Computed values

| formula | case | method | r(H–I) for the bond made in the reaction [Å] | MBO of the H–I bond that forms in the reaction |
|---|---|---|---|---|
| transition state for the protolysis reaction NbI5 + HN(CH3)2 → Nb(N(CH3)2)I4 + HI in the gas phase | singlet path, step 2 of 2 | ωB97X-D3(BJ) | 1.81 | 0.73 |